First-principles data

r2SCAN+U gives MgVO3 (Pnma) a Bader partial charge averaged over Mg sites of 1.77 e, a Bader partial charge averaged over V sites of 2.22 e and a Bader partial charge averaged over O sites of -1.33 e.